Simulation summary

Within r2SCAN, LiZrPdIn [F-43m] is found to have an isotropic average of the lattice thermal conductivity tensor at 300 K of 9.935 W/(m K) and an isotropic average of the lattice thermal conductivity tensor at 300 K in the absence of isotopic disorder of 10.52 W/(m K).

Within rigid-ion Morse (force field), SrCaSc4O8 [F-43m] (+1.5% biaxial strain in the (110) plane) (remark: without LO-TO splitting) is found to have a maximum zone-center phonon frequency (no LO-TO splitting) of 777 cm-1.